## wolframite-type ScTaO4 in #13, Lu at the Ta position, 25% Lu
GAM results
net spin moment of the cell: 2 μB
largest spin moment on one atom: 0.469 μB